First-principles data

Compound	Symmetry	Case	Functional	Remark	Result
AlGaO3	Cm, no. 8	(001)-plane biaxial strain: -3%	PBEsol	-	hole mass (harmonic mean over directions) 2.518 m_e; energy relative to the unstrained cell 19.34 meV/atom; mean in-plane stress, positive in tension -9.590 GPa
Na2KS3	Amm2	+2.25% uniaxial strain along [100]	vdW-DF-cx	-	hole mass (harmonic mean over directions) 1.405 m_e
ordered W0.75Mo0.25Se2	Imm2, no. 44	-2.25% (010) biaxial strain, out-of-plane dimension fixed	PBE+D3(BJ)	doubtful	hole mass (harmonic mean over directions) 0.989 m_e
Al2BiLaO6	P-3m1, no. 164	-	PBE	-	hole mass (harmonic mean over directions) 2.030 m_e
WSeTe	-	sheet, +2% biaxial strain in its plane	rev-vdW-DF2	doubtful	hole mass (harmonic mean over directions) 3.225 m_e
CdCaSbI	Pmm2, no. 25	under 1 GPa	PBE	doubtful	hole mass (harmonic mean over directions) 1.988 m_e
GaScO3	C2/m, no. 12	-	PBE	doubtful	hole mass (harmonic mean over directions) 2.093 m_e
PtKCsF6	F-43m, no. 216	-	PBEsol	doubtful	hole mass (harmonic mean over directions) 8.130 m_e
cubic ZrCaO3	Pm-3m, no. 221	-	LDA	doubtful	hole mass (harmonic mean over directions) 1.220 m_e
CSi2O6	C2	-	PBEsol	-	hole mass (harmonic mean over directions) 2.663 m_e
ordered MoSe1.5Te0.5	P-3m1, no. 164	P-3m1 ordered phase, 24% dissimilar pairs	LDA	doubtful: the gap is so narrow that the bands may be inverted	hole mass (harmonic mean over directions) 1.558 m_e
Sn2Mg3O5	I4/mmm, no. 139	-	PBE	-	hole mass (harmonic mean over directions) 0.838 m_e; elastic constant C11 171.0 GPa; elastic constant C12 -15.10 GPa; elastic constant C13 11.95 GPa; elastic constant C33 17.46 GPa
beta-Si3N4	P63/m, no. 176	-	vdW-DF-cx	-	hole mass (harmonic mean over directions) 0.991 m_e
ordered Cd0.75Zn0.25Se	Cm, no. 8	(010)-plane biaxial strain: -1%	PBEsol	-	hole mass (harmonic mean over directions) 0.187 m_e; energy relative to the unstrained cell 1.464 meV/atom; mean in-plane stress, positive in tension -0.763 GPa
GaInS3	Cm, no. 8	using the InGaSe3 cell parameters	PBE	doubtful	hole mass (harmonic mean over directions) 1.448 m_e
WSnO5	I4mm, no. 107	-	LDA	doubtful	hole mass (harmonic mean over directions) 1.478 m_e
ordered Hf0.5Zr0.5O2	Pc, no. 7	under 12 GPa	PBE	doubtful	hole mass (harmonic mean over directions) 1.691 m_e
PbGe3S4	Cm, no. 8	-	r2SCAN	-	hole mass (harmonic mean over directions) 0.327 m_e
WNbCsO6	Imma, no. 74	-	PBEsol	-	hole mass (harmonic mean over directions) 1.556 m_e
Bi2AuAgK4	C2/m, no. 12	(100)-plane biaxial strain: -1%	PBEsol	-	hole mass (harmonic mean over directions) 1.194 m_e; energy relative to the unstrained cell 0.600 meV/atom; mean in-plane stress, positive in tension -0.265 GPa
Zn3S2Te	P3m1	-	GLLB-SC	-	hole mass (harmonic mean over directions) 0.289 m_e
MgAgCsSe2	P-4m2, no. 115	-	PBEsol	doubtful	hole mass (harmonic mean over directions) 1.530 m_e
HgGeSe2	Pmn21	-2.4% biaxial strain in the (001) plane	PBE	doubtful: it relaxed to a cell whose proportions differ from the given one's by over 8%	hole mass (harmonic mean over directions) 0.951 m_e; energy relative to the unstrained cell 4.677 meV/atom; mean in-plane stress, positive in tension -1.127 GPa
vacancy-ordered double perovskite Cs2GeCl6	Fm-3m	on the lattice of Cs2SnCl6	r2SCAN	doubtful	hole mass (harmonic mean over directions) 2.374 m_e